{"compound": "vacancy-compensated Sc-doped rocksalt Zn₀.₆₇Mg₀.₃₃O (Sc on 12.5% and vacancies on 6.25% of all cation sites)", "system": "stress-free, Zn₂₃Mg₁₆Sc₆O₄₈ SQS supercell, one configuration", "method": "DFT (LDA)", "remark": "the same calculation in r2SCAN+rVV10 missed its lab check", "energy relative to the wurtzite phase [meV per formula unit]": -122.4}
{"compound": "Mg+Ge co-substituted rocksalt GaN (cation-site fractions: 12.5% Mg, 12.5% Ge)", "system": "stress-free, Ga₃₆Mg₆Ge₆N₄₈ SQS supercell, one configuration", "method": "DFT-r2SCAN", "remark": "the same calculation in r2SCAN+rVV10 missed its lab check", "energy relative to the wurtzite phase [meV per formula unit]": 755.4}